compound  space group  case  theory  remark  result
Fe3Co2Ni7  C2, #5  (001) face, slab thickness = 18.1 Å  r2SCAN meta-GGA  -  density of states within about 0.2 eV of the Fermi energy 0.604 states/eV per atom; maximum local spin moment 3.148 μB
Pd2Ni2Zn3  R-3m, #166  (10-11) face, slab thickness = 10.5 Å  r2SCAN meta-GGA  -  density of states within about 0.2 eV of the Fermi energy 0.471 states/eV per atom
CaCo2BP  I4mm, #107  (100) face, slab thickness = 7.2 Å  rVV10  -  density of states within about 0.2 eV of the Fermi energy 0.536 states/eV per atom
PtPd  P-6m2, #187  -  DFT (PBEsol)  -  density of states within about 0.2 eV of the Fermi energy 2.030 states/eV per atom; average band velocity magnitude at EF 2.864 10⁵ m/s
Zr2PtSi2  Immm  -  DFT (PBEsol)  -  density of states within about 0.2 eV of the Fermi energy 0.554 states/eV per atom; Hill shear modulus 104.4 GPa; polycrystalline Young's modulus (Hill) 261.9 GPa; isotropic Poisson ratio (VRH) 0.254; aggregate compressional wave velocity VP 6.046 km s⁻¹; vt (polycrystal) 3.470 km s⁻¹
Ti2As  -  slab cut parallel to the (001) plane, thickness ~14 Å, V replacing the outermost Ti atoms  DFT-LDA  -  density of states within about 0.2 eV of the Fermi energy 0.842 states/eV per atom
Mn4AlSnC2  P-6m2, #187  -  DFT-LDA  not the ground state  density of states within about 0.2 eV of the Fermi energy 0.583 states/eV per atom; spin polarisation near the Fermi level -21.99 %; maximum local spin moment 2.166 μB
Zr2VTe4  C2/m  (001) surface, 12.1 Å film  DFT (PBEsol)  -  density of states within about 0.2 eV of the Fermi energy 0.614 states/eV per atom; spin polarisation near the Fermi level 26.55 %; maximum local spin moment 1.587 μB
Co3Pt2Ni4  -  slab cut parallel to the (100) plane, ~11 Å thick, indexed on the ordered crystal's axes, outermost Ni replaced by Ru  DFT (PBEsol)  -  density of states within about 0.2 eV of the Fermi energy 1.254 states/eV per atom; spin polarisation near the Fermi level -49.52 %; maximum local spin moment 1.980 μB
Pd6Zn2B  -  slab cut parallel to the (111) plane, ~9 Å thick, indexed on the ordered crystal's axes, outermost Pd replaced by Pt  DFT (PBEsol)  doubtful  density of states within about 0.2 eV of the Fermi energy 0.545 states/eV per atom
Sr2AgZn  P4/mmm  (110) surface, 5.4 Å film  DFT-LDA  -  density of states within about 0.2 eV of the Fermi energy 0.668 states/eV per atom
YFeSi  P4/nmm, #129  (100) face, slab thickness = 8.0 Å  AM05  -  density of states within about 0.2 eV of the Fermi energy 1.103 states/eV per atom; spin polarisation near the Fermi level -32.10 %; maximum local spin moment 1.065 μB